DFT results

amorphous InZnO_x (In/Zn = 1/2), O atom (of a hydroxyl; neighbours Zn at 1.99 Å (which has 4 O), Zn at 2.00 Å (4 O), Zn at 2.15 Å (4 O); H at 0.987 Å; 0.99 Å from the defect) at interstitial H (charge +1; as a hydroxyl; nearest metals Zn at 2.3 Å, Zn at 2.5 Å, Zn at 2.5 Å, In at 2.6 Å and Zn at 2.7 Å) by r2SCAN (remark: such values missed their lab check; a learned potential made the glass; the sign means little, as η is near 1) => ¹⁷O QCC (C_Q) 4.46 MHz, electric-field-gradient (EFG) asymmetry η 1
amorphous In-Ga oxide (In:Ga = 1:1), O atom (bonded to 1 In and 2 Ga; 3.36 Å from the defect) at interstitial H (charge +1; as a hydroxyl; nearest metals Ga at 2.5 Å, In at 2.7 Å, In at 2.7 Å, Ga at 2.8 Å and In at 3.1 Å) by r2SCAN (remark: such values missed their lab check; a learned potential made the glass) => ¹⁷O QCC (C_Q) 4.83 MHz, electric-field-gradient (EFG) asymmetry η 0.50